Computed values

Crystal; Case; Method; Remark; Highest occupied level relative to vacuum on the atom side [eV]; Bottom empty electronic level, measured from the vacuum level on the side where the atom sits [eV]
Ga single atom on a free-standing 1H-WSe2 monolayer with a single O-for-Se substitution in the top Se layer; adsorption from the upper side, 81 sheet atoms per supercell; HSE06+rVV10 on r2SCAN+rVV10 geometries; the spin state depends on the k-mesh; -3.71; -3.43
single Cd atom on unsupported 1H-phase MoSe2 monolayer with a Mo vacancy and three of the Se atoms bonded to it also missing, cut from the upper face; adsorption from the upper side, 77 sheet atoms per supercell; HSE06+rVV10 on r2SCAN+rVV10 geometries; -; -5.65; -4.59
1T-PtS2 monolayer, free-standing, with one top-side S point vacancy and one Sr atom; adsorption from the upper side, 47 sheet atoms per supercell; r2SCAN+rVV10; -; -4.83; -4.16
lone titanium (Ti) atom on free-standing pristine monolayer h-BN, lattice stretched 6% in both in-plane directions; initial adsorption site, periodic layer of 72 atoms per supercell; r2SCAN+rVV10; -; -3.41; -2.09
single Ca atom on Te-deficient freestanding monolayer 1H-MoTe2, one Te atom removed from the top surface; adsorption from the upper side, 62 sheet atoms per supercell; HSE06+rVV10 on r2SCAN+rVV10 geometries; -; -4.91; -3.51
single Sc atom on freestanding 1H-WSe2 monolayer with two adjacent Se column vacancies (four Se atoms missing); initial adsorption site, periodic layer of 77 atoms per supercell; r2SCAN+rVV10; -; -4.57; -4.05
single Pb atom on Te-deficient freestanding monolayer 1H-MoTe2, one Te atom removed from the top surface; adsorption from the upper side, 62 sheet atoms per supercell; HSE06+rVV10 on r2SCAN+rVV10 geometries; -; -5.29; -4.26
one Bi atom on free-standing monolayer 1H-WS2 with O in place of one S of the upper face; where it lands from above, in a periodic sheet of 81 atoms; r2SCAN+rVV10; -; -5.25; -4.02
Ca single atom on a free-standing 1H-MoSe2 monolayer with a single O-for-Se substitution in the top Se layer; adsorption from the upper side, 81 sheet atoms per supercell; HSE06+rVV10 on r2SCAN+rVV10 geometries; -; -3.74; -3.33